amorphous SiO2 with 4.1 Si-CH3 per nm², one impact of a neutral 25 eV Kr atom, incident along the normal, aimed at a point 0.1 Å from the highest Si atom, on a line that passes 1.28 Å from H 1.7 Å above the top and 1.40 Å from C 0.8 Å above the top, slab at 0 K, at the moment of the greatest force on the projectile | DFT-r2SCAN (remark: not checked against measurements; one trajectory, not a mean; a learned potential made the glass) | E_pot relative to the resting slab plus the isolated projectile: 11.42 eV
bare MgO(100), one impact of a neutral 25 eV H atom, incident along the normal, on a line that passes 1.09 Å from O at the top and 1.11 Å from Mg at the top, slab at 0 K, at the moment of the greatest force on the projectile | DFT-r2SCAN (remark: not checked against measurements; one trajectory, not a mean) | E_pot relative to the resting slab plus the isolated projectile: 16.90 eV
bare (0001) face of Ru, one impact of a neutral 25 eV Cl atom, at normal incidence, lateral offsets 0.77 Å from Ru at the top and 1.30 Å from Ru 2.0 Å down from the top, surface at 0 K, at F_max on the projectile | RPBE on r2SCAN geometries (remark: not checked against measurements; one trajectory, not a mean) | E_pot relative to the resting slab plus the isolated projectile: 13.76 eV
Si(100)-(2×1), with one Br on each dimer atom, one impact of a neutral 50 eV Ar atom, incident at 55° from the normal, on a line that passes 1.80 Å from Br 2.1 Å above the top and 1.84 Å from Br 2.1 Å above the top, slab at 0 K, at the moment of the greatest force on the projectile | PBEsol on r2SCAN geometries (remark: not checked against measurements; one trajectory, not a mean) | E_pot relative to the resting slab plus the isolated projectile: 20.68 eV